Calculations on K3O4F [I4/mmm] with HSE yield a mean density of states in a window of roughly ±0.2 eV centred on EF of 0.911 states/eV per atom.
With r²SCAN+D3(BJ)-ATM, we obtain for SrLaAsS [R3m] an enthalpy of formation of -2.13 eV/atom.
Calculations on Ga2AlAsS3 [No. 8] with SevenNet-0 (machine-learned potential) yield an enthalpy of formation of -0.66 eV/atom.
With r²SCAN, we obtain for Hf2Sn [I4/mmm] a D_calc of 12.15 g/cc, an average nearest-neighbour interatomic distance of 3.039 Å, a cell length a of 3.663 Å, a lattice constant c of 9.688 Å and a Hf-site bond length averaged over the 14 nearest neighbours of 3.254 Å.